First-principles data

PBEsol gives SiO2 (space group P6222) a ΔE relative to C2221 of -3.67 meV atom⁻¹.
PBE gives beta-quartz GeO2 (space group P6222) a ΔE relative to C2221 of 42.60 meV atom⁻¹.
MACE-MPA-0+D3(BJ) (machine-learned potential) predicts that ice XI (H2O) has a ΔE relative to C2221 of -34.59 meV atom⁻¹.